Calculated properties

According to r2SCAN, the (10-11) surface of Ti6GeN in R-3m has a surface energy of 2.20 J m⁻².

At the r2SCAN+rVV10 level, a (110)-oriented surface of chalcopyrite silver gallium telluride shows a surface energy of 0.40 J m⁻².

According to r2SCAN, a (101)-oriented surface of tetragonal Mg2Pt in #140 has a surface energy of 1.21 J m⁻².

According to r2SCAN+rVV10, the (12-1) surface of ScPO4·2H2O in P21/c has a surface energy of 0.64 J m⁻².

At the r2SCAN level, a (001)-oriented surface of orthorhombic Pt4Si in #57 shows a surface energy of 1.29 J m⁻².

At the r2SCAN level, a (310)-oriented surface of monoclinic Ti2VO5 in #15 shows a surface energy of 1.35 J m⁻².

According to r2SCAN+U, a (101)-oriented surface of monoclinic GdBi3Fe4O12 in #6 (remark: may be polar) has a surface energy of 1.02 J m⁻².

At the r2SCAN level, a (10-11)-oriented surface of hexagonal Tm2Mn12InSn11 in #187 shows a surface energy of 0.95 J m⁻².

At the r2SCAN level, the (150) surface of Ti3GeN in Cmcm shows a surface energy of 2.10 J m⁻².

At the r2SCAN level, the (011) surface of ZrFe6Ga6 in Immm shows a surface energy of 1.92 J m⁻².

At the r2SCAN+rVV10 level, a (10-10)-oriented surface of trigonal Mg5Te4Se in #156 shows a surface energy of 0.44 J m⁻².

At the r2SCAN level, a (001)-oriented surface of tetragonal La5Ag3 in #123 shows a surface energy of 0.83 J m⁻².

According to r2SCAN, the (111) surface of Hf3V2Ga6 in Pmmn has a surface energy of 1.88 J m⁻².

At the r2SCAN level, a (010)-oriented surface of β-potassium silanide shows a surface energy of 0.19 J m⁻².

At the r2SCAN level, a (001)-oriented surface of tetragonal BaTiN2 in #129 shows a surface energy of 0.41 J m⁻².

At the r2SCAN level, a (010)-oriented surface of orthorhombic Hf3Cr2Ga6 in #59 shows a surface energy of 1.62 J m⁻².

According to r2SCAN, a (103)-oriented surface of orthorhombic Pd4InSi in #62 has a surface energy of 1.38 J m⁻².

According to r2SCAN, the (010) surface of Hf3Zr2Ni2 in Cmmm (no spin) has a surface energy of 1.63 J m⁻².

According to r2SCAN, a (101)-oriented surface of calcium-ferrite-type CaGa2O4 in #62 has a surface energy of 1.37 J m⁻².

According to r2SCAN, a (01-12)-oriented surface of trigonal Sc3Cu2Ga in #164 has a surface energy of 1.49 J m⁻².

According to r2SCAN, a (10-1)-oriented surface of monoclinic SrCaAl4O8 in #4 has a surface energy of 1.26 J m⁻².

According to r2SCAN, the (101) surface of SrCa3Hf4O12 in Pm has a surface energy of 1.38 J m⁻².

According to r2SCAN, a (111)-oriented surface of monoclinic Hf2NiP in #11 (no spin) has a surface energy of 1.86 J m⁻².

At the r2SCAN level, a (021)-oriented surface of orthorhombic In4SeS5 in #59 (remark: may be polar) shows a surface energy of 0.28 J m⁻².

According to r2SCAN, a (11-20)-oriented surface of TiMn2 Laves phase has a surface energy of 2.05 J m⁻².

According to r2SCAN, a (103)-oriented surface of monoclinic SrPd2Bi2 in #11 has a surface energy of 0.64 J m⁻².

At the PBEsol level, a (210)-oriented surface of cubic Co2MnSn in #225 shows a surface energy of 2.27 J m⁻².

At the r2SCAN level, a (10-13)-oriented surface of hexagonal EuZnSi in #194 shows a surface energy of 1.11 J m⁻².

At the r2SCAN level, a (011)-oriented surface of orthorhombic ScTcGa in #74 shows a surface energy of 1.72 J m⁻².

According to r2SCAN, a (114)-oriented surface of tetragonal Mn5Ga2Si in #139 has a surface energy of 1.40 J m⁻².

At the r2SCAN level, a (101)-oriented surface of orthorhombic Th2NiC in #63 (no spin) shows a surface energy of 1.07 J m⁻².

According to r2SCAN+rVV10, a (100)-oriented surface of monoclinic Ag2HgSnSe2S2 in #5 has a surface energy of 0.35 J m⁻².